Calculated properties

| formula | symmetry | case | functional | remark | result |
|---|---|---|---|---|---|
| K₂COS₂·2H₂O | P1 | - | derived from G0W0@HSE06 | - | Eg(G0W0) − Eg(HSE06) 1.95 eV |
| NbNiB | Cmcm | - | DFT-PBE | - | rigidity modulus 141 GPa; modulus of elasticity 354 GPa |
| CsNaVSe₃ | Cmcm | - | r²SCAN+rVV10 | the magnetic order is undecided | largest local moment 1.11 μ_B; μ_0M_s 0.07 T; energy by which FM order is favored over the best competing order 0.0 meV per magnetic atom |
| KNa₂PO₄ | I4̄2m | - | DFT-r2SCAN | - | calculated band gap 5.07 eV |
| Mn₃SiC | I4/mcm | - | DFT (LDA) | - | magnetic moment 0.19 μB/atom |
| Zr₃Zn | Pm3̄m | - | DFT-r2SCAN | - | compression modulus 97 GPa |
| spinel LiCr₂O₄ | - | - | DFT-r2SCAN | - | magnetic moment 0.71 μB/atom |
| LiBeSi₃N₅ | Cm | - | DFT-r2SCAN | - | magnetic moment 0.00 μB/atom |
| ordered AuI₁.₅Br₀.₅ | P1̄ | - | optB86b-vdW | - | E_form 0.00 eV/atom |
| Li₅PCl₂ | R3̄m | - | DFT-r2SCAN | - | mean atomic volume 18.1 Å^3/atom |
| Cs₂LiAlF₆ | R3̄m | - | DFT-r2SCAN | - | E_form -3.44 eV/atom |
| FeOsCl₈ | P2 | - | r²SCAN with spin-orbit coupling in second variation | - | orbital moment mL of the most magnetic atom calculated with r²SCAN 0.030 μ_B |
| Be(BF4)2 | P-4 | - | DFT-r2SCAN | - | theoretical density 2.33 g/cm3; energy relative to competing phases 37 meV/atom; cohesion energy 5.21 eV/atom |
| half-Heusler TiPtSn | F4̄3m | spin polarization neglected | DFT-r2SCAN | - | E_form -0.94 eV/atom |
| Li5SmWOs | P4/nmm | - | the learned potential PET-OMat, at its own relaxed structure and not DFT's | - | volume V after geometry optimisation with a machine-learned force field 20.45 Å^3/atom; MLFF-predicted E_form after MLFF relaxation 0.028 eV/atom; MLIP energy above competing phases (MLIP-relaxed structures) 76 meV/atom |
| Ti2Cd4O | P-3m1 | - | DFT-r2SCAN | - | mean atomic volume 17.4 Å^3/atom |